{"formula": "CaGeP2O8", "sg": "C2/m", "xc": "SCAN+rVV10", "enthalpy of formation [eV atom⁻¹]": -2.64}
{"formula": "TaNb2S6H3", "sg": "Cm", "xc": "HSE06+D3(BJ)", "enthalpy of formation [eV atom⁻¹]": -1.08}
{"formula": "LuGa2AlO6", "sg": "R-3", "xc": "MACE-MPA-0 (machine-learned potential)", "enthalpy of formation [eV atom⁻¹]": -2.65}
{"formula": "RbAgC2", "sg": "P4/mmm", "xc": "PBEsol", "enthalpy of formation [eV atom⁻¹]": 0.43}
{"formula": "BaRhO2", "sg": "Cmcm", "xc": "r2SCAN+D3(BJ)", "enthalpy of formation [eV atom⁻¹]": -1.91}
{"formula": "SnPbHf2O6", "sg": "R3m", "xc": "revTPSS", "remark": "doubtful: it includes the strain energy of another functional's geometry", "enthalpy of formation [eV atom⁻¹]": -2.57}
{"formula": "CaY2InS", "sg": "P4/mmm", "xc": "SevenNet-0 (machine-learned potential)", "enthalpy of formation [eV atom⁻¹]": -0.94}
{"formula": "Ba2Ir2RhAuB4", "sg": "C222", "xc": "rev-vdW-DF2", "enthalpy of formation [eV atom⁻¹]": -0.30}
{"formula": "HfVInC", "sg": "P-3m1", "xc": "r2SCAN", "enthalpy of formation [eV atom⁻¹]": -0.61}
{"formula": "indium tantalate", "sg": "F-43m", "xc": "MS-PBEl", "enthalpy of formation [eV atom⁻¹]": -2.13}
{"formula": "TaMoRuPt", "sg": "Pmmm", "xc": "LDA", "remark": "doubtful: it includes the strain energy of another functional's geometry", "enthalpy of formation [eV atom⁻¹]": -0.36}
{"formula": "CsNO2", "sg": "Imm2", "expt.": "CsNO2 (Pm-3m): formation enthalpy -85 kcal/mol (298 K)", "xc": "GAM", "enthalpy of formation [eV atom⁻¹]": -0.88}
{"formula": "InRhF6", "sg": "R-3", "xc": "N12", "remark": "doubtful: it includes the strain energy of another functional's geometry", "enthalpy of formation [eV atom⁻¹]": -2.08}
{"formula": "Al7NAs6", "sg": "R3", "xc": "r2SCAN", "enthalpy of formation [eV atom⁻¹]": -0.67}
{"formula": "HfZr2NbN4", "sg": "Pmmm", "xc": "r2SCAN", "enthalpy of formation [eV atom⁻¹]": -1.79}
{"formula": "NiAu4Ag", "sg": "P4/mmm", "xc": "SevenNet-l3i5 (machine-learned potential)", "enthalpy of formation [eV atom⁻¹]": 0.06}